Q: What does PBEsol give for NaN3 (space group R-3m) (+1.6% biaxial strain in the (0001) plane)?
A: The elastic strain energy is 0.755 meV atom⁻¹ and the ⟨σ∥⟩ (tension positive) is 0.608 GPa.

Q: What does r2SCAN give for sodium (Na) (space group #229) (2 GPa)?
A: The resistivity ρ at 300 K is 2.1 μΩ cm.
Experiment gives Na (Im-3m) at ambient pressure a resistivity of 4.88 μΩ cm (298 K).